{"compound": "ScZrCu2", "space_group": "P4mm", "method": "HSE06 hybrid DFT", "Debye temperature from elastic constants [K]": 331.8}
{"compound": "NiAlCu2", "space_group": "I-4m2", "method": "GGA-PBEsol", "Debye temperature from elastic constants [K]": 417.5}
{"compound": "trigonal Sc3InAl2N6", "space_group": "P-3m1, trigonal", "method": "GGA-PBEsol", "Debye temperature from elastic constants [K]": 770.0}
{"compound": "orthorhombic Sc3TaN4", "space_group": "Cmmm, orthorhombic", "method": "GGA-PBEsol", "Debye temperature from elastic constants [K]": 759.5}
{"compound": "aluminium nitride", "method": "r2SCAN meta-GGA", "Debye temperature from elastic constants [K]": 967.0, "observed": "Debye temperature = 950 K (hexagonal, from elastic constants, from polycrystalline elastic constants)"}
{"compound": "tetragonal ordered NaBa0.5Sr0.5Bi", "space_group": "P-4m2, tetragonal", "method": "GGA-PBEsol", "Debye temperature from elastic constants [K]": 142.7}
{"compound": "monoclinic ordered In0.25Ga0.25Al0.5Sb0.75As0.25", "space_group": "Cm, monoclinic", "method": "MACE-MPA-0 (machine-learned potential)", "Debye temperature from elastic constants [K]": 214.3}
{"compound": "monoclinic TaTi2Mo3Al2", "space_group": "C2, monoclinic", "method": "GGA-PBEsol", "Debye temperature from elastic constants [K]": 387.6}
{"compound": "tetragonal LuPd2Ag", "space_group": "P4/mmm, tetragonal", "method": "HSE06 hybrid DFT", "Debye temperature from elastic constants [K]": 260.6}
{"compound": "Al4N3P", "space_group": "Pmm2", "method": "HSE06 hybrid DFT", "Debye temperature from elastic constants [K]": 802.4}
{"compound": "tetragonal K2InH5", "space_group": "P4/mmm, tetragonal", "method": "GGA-PBEsol", "Debye temperature from elastic constants [K]": 266.5}
{"compound": "orthorhombic HfCoZn", "space_group": "Cmcm, orthorhombic", "method": "GGA-PBEsol", "Debye temperature from elastic constants [K]": 351.4}
{"compound": "tetragonal Si5CGe4", "space_group": "I-4m2, tetragonal", "method": "GFN1-xTB (tight binding)", "Debye temperature from elastic constants [K]": 433.6}
{"compound": "Cs2Li2SeTe", "space_group": "P4mm", "method": "GGA-PBEsol", "Debye temperature from elastic constants [K]": 168.8}
{"compound": "Sc2InAlN4", "space_group": "P2/m", "method": "SG4", "Debye temperature from elastic constants [K]": 728.0}
{"compound": "orthorhombic ordered Mg0.5Cd0.5S0.75Te0.25", "space_group": "Cmmm, orthorhombic", "method": "r2SCAN meta-GGA", "Debye temperature from elastic constants [K]": 334.5}
{"compound": "orthorhombic Sc4CuRuAg4", "space_group": "Cmmm, orthorhombic", "method": "PET-OMat-S (machine-learned potential)", "Debye temperature from elastic constants [K]": 278.2}
{"compound": "monoclinic YLuNb2O8", "space_group": "Cm, monoclinic", "method": "GGA-PBEsol", "Debye temperature from elastic constants [K]": 350.7}
{"compound": "AuPd2Sn", "space_group": "P4/mmm", "method": "GGA-PBEsol", "Debye temperature from elastic constants [K]": 221.9}
{"compound": "orthorhombic In2AlAs3", "space_group": "C222_1, orthorhombic", "method": "PET-OMat-S (machine-learned potential)", "Debye temperature from elastic constants [K]": 270.4}
{"compound": "BaNiCu", "space_group": "P-6m2", "method": "GGA-PBEsol", "Debye temperature from elastic constants [K]": 229.2}
{"compound": "rhombohedral CdGaAsS", "space_group": "R3m, rhombohedral", "method": "GGA-PBEsol", "Debye temperature from elastic constants [K]": 279.2}
{"compound": "tetragonal ordered Cd0.8Mg0.2Se0.2Te0.8", "space_group": "I-4m2, tetragonal", "method": "GGA-PBEsol", "Debye temperature from elastic constants [K]": 166.6}
{"compound": "Na2ScInI4Br2", "space_group": "P-1", "method": "GGA-PBEsol", "Debye temperature from elastic constants [K]": 124.7}